First-principles data

Hf4CN3 in I4/mmm, neutral N vacancy (site 1 of 2), 32-atom cell; r2SCAN; mean outward shift of the defect site's first shell of neighbours 0.040 Å; largest shift of a host atom 0.049 Å
TaNbAl6 in C2/m, neutral tantalum on the aluminum site (next to 8 Al, 3 Nb and 1 Ta), calculated in a cell of 24 atoms; PBE; mean outward shift of the defect site's first shell of neighbours -0.003 Å; largest shift of a host atom 0.049 Å
Li4Mg2SiSn in Cmm2, neutral vacancy on the lithium sublattice (site 1 of 5), calculated in a cell of 32 atoms; PBEsol; mean outward shift of the defect site's first shell of neighbours -0.332 Å; largest shift of a host atom 0.842 Å
Ti4Co7Ge6 in Im-3m, neutral cobalt on the titanium site, calculated in a cell of 34 atoms; PBE; mean outward shift of the defect site's first shell of neighbours -0.036 Å; largest shift of a host atom 0.088 Å